crystal	symmetry	method	result
Cu2 Pd3 W1	No. 123	DFT (PBEsol)	elastic stiffness coefficient c33 238.1 GPa; elastic stiffness coefficient c44 127.4 GPa; unscreened plasma energy averaged over polarisation directions 5.345 eV; basal-plane Drude plasma energy ħω_p 5.527 eV; ħω_p,c 4.958 eV; ρ0λ averaged over transport directions 9.460 10⁻¹⁶ Ω m²
O4 Sb1 Y1	No. 141	DFT (PBEsol)	elastic stiffness coefficient c33 281.5 GPa; elastic stiffness coefficient c44 51.66 GPa; isotropic Poisson ratio (VRH) 0.342; polycrystalline longitudinal elastic wave velocity vl 6.040 km/s; transverse elastic wave velocity in the polycrystal 2.958 km/s; elastic-constant Debye temperature TD 405.3 K